DFT results

Q: What does DFT-r2SCAN give for a Ga atom (bonded to 4 O at 1.84 to 1.88 Å) (the higher in coupling of 2 such) in amorphous Ga-Zn oxide (Ga:Zn = 5:1) (defect-free, quenched sample 3) (remark: such values missed their lab check; a learned potential made the glass)?
A: The C_Q (e²qQ/h) of ⁷¹Ga is 24.7 MHz and the quadrupolar asymmetry is 0.41.

Task: estimate the HSE06 on r²SCAN geometries result for a Ga atom (bonded to 4 O and 1 H; to 5 O without the defect; 2.08 Å from the defect) at an O vacancy with one H 3.0 Å away (charge +1; as H on metal; the missing O was bonded to 2 In and 2 Ga; the metals nearest to the vacant site are In at 2.2 Å, Ga at 2.4 Å, Ga at 2.4 Å, In at 2.8 Å and Ga at 3.4 Å) in amorphous oxide of In and Ga in the atomic ratio 1:1 (remark: such values missed their lab check; a learned potential made the glass).
Answer: C_Q (e²qQ/h) of ⁷¹Ga 22.4 MHz

Task: estimate the DFT-r2SCAN result for a Ga atom (bonded to 5 O at 1.87 to 2.10 Å) in amorphous In-Ga oxide (In:Ga = 2:1) (defect-free, quenched sample 4) (remark: such values missed their lab check; a learned potential made the glass).
Answer: C_Q (e²qQ/h) of ⁷¹Ga 11.3 MHz and quadrupolar asymmetry 0.74

Q: What does DFT-r2SCAN give for a Ga atom (with a share of the trapped electrons; neighbours O at 1.90, 1.91 and 1.93 Å; nearest metal Zn at 2.60 Å; 5.35 Å from the defect) at interstitial H (charge -1; as a hydroxyl; nearest metals Zn at 2.5 Å, Zn at 2.6 Å, Ga at 2.7 Å, Zn at 2.7 Å and Ga at 2.7 Å) in amorphous oxide of Ga and Zn in the atomic ratio 1:2 (remark: such values missed their lab check; a learned potential made the glass; metals trap two of the electrons, and in HSE06 such forms are almost never as stable as charge +1; includes a lasting rearrangement of the glass; the sign means little, as η is near 1)?
A: The C_Q (e²qQ/h) of ⁷¹Ga is -20.7 MHz and the quadrupolar asymmetry is 0.99.